{"compound": "SnAt2", "space_group": "P63mc", "method": "N12-SX", "theoretical smallest direct gap [eV]": 1.558, "hole mass (harmonic mean over directions) [m_e]": 0.458}
{"compound": "Mg2 O7 Ta2 (010) surface", "space_group": "#2", "system": "5.1 Å thin film", "method": "HSE", "theoretical smallest direct gap [eV]": 5.693}
{"compound": "As4 In5 P1 (010) surface", "space_group": "#44", "system": "10.7 Å thin film", "method": "HSE", "theoretical smallest direct gap [eV]": 1.430}
{"compound": "Al1 Ba1 F1 Si1 (100) surface", "space_group": "#129", "system": "12.6 Å thin film", "method": "HSE12+SOC", "theoretical smallest direct gap [eV]": 0.413}
{"compound": "Ca1 Ge1 Mg1", "space_group": "#129", "method": "HSE12s", "theoretical smallest direct gap [eV]": 0.523}
{"compound": "Mg2 Te3 Zn1 (010) surface", "space_group": "#9", "system": "13.4 Å thin film", "method": "HSE", "theoretical smallest direct gap [eV]": 3.006}
{"compound": "K3NbO2S2", "space_group": "Fmm2", "system": "(110) surface, 13.7 Å film", "method": "HISS", "theoretical smallest direct gap [eV]": 4.310}
{"compound": "Au1 Ba1 Bi1 Se3 (001) surface", "space_group": "#11", "system": "9.1 Å thin film", "method": "HSE", "theoretical smallest direct gap [eV]": 2.025}
{"compound": "SnGe2Te3", "space_group": "P3m1", "method": "HSE", "theoretical smallest direct gap [eV]": 0.868}
{"compound": "Cd1 Na1 O2 Rb1", "system": "(001) slab, film thickness ~7 Å, plane indexed on the ordered lattice", "method": "HSE", "theoretical smallest direct gap [eV]": 2.618}
{"compound": "Ca2 Hf1 O6 Pb1", "space_group": "#14", "method": "HISS", "theoretical smallest direct gap [eV]": 5.148, "hole mass (harmonic mean over directions) [m_e]": 0.899}
{"compound": "Cd1 Mg1 S1 Se1 (010) surface", "space_group": "#6", "system": "6.2 Å thin film", "method": "HSE12", "theoretical smallest direct gap [eV]": 3.503}
{"compound": "CsAuTe2Se", "space_group": "C2/c", "system": "(110) surface, 11.6 Å film", "method": "HSE", "theoretical smallest direct gap [eV]": 1.139}
{"compound": "Au1 Ga1 S2 (11-20) surface", "space_group": "#166", "system": "3.6 Å thin film", "method": "HSE", "theoretical smallest direct gap [eV]": 3.613}
{"compound": "Al1 B1 N2 (010) surface", "space_group": "#7", "system": "5.6 Å thin film", "method": "GGA-PBEsol", "theoretical smallest direct gap [eV]": 2.911}
{"compound": "H1 Hf1 I1 Te1", "space_group": "#160", "method": "HISS+SOC", "theoretical smallest direct gap [eV]": 2.613, "hole mass (harmonic mean over directions) [m_e]": 0.500}